GGA-PBEsol gives gold indium antimonide (Au2In2Sb) [P-3m1] (remark: without LO-TO splitting) a maximum zone-center phonon frequency (no LO-TO splitting) of 137 cm^-1.
GGA-PBEsol gives Ti2Cr intermetallic [Cmcm] (+2.4% uniaxial strain along [010]) (remark: without LO-TO splitting) a maximum zone-center phonon frequency (no LO-TO splitting) of 262 cm^-1.
GGA-PBEsol gives MgAgInSn intermetallic [P3m1] (remark: without LO-TO splitting) a maximum zone-center phonon frequency (no LO-TO splitting) of 201 cm^-1.
LDA gives GePTe3 [R-3] (-1.5% biaxial strain in the (0001) plane) (remark: without LO-TO splitting) a maximum zone-center phonon frequency (no LO-TO splitting) of 296 cm^-1.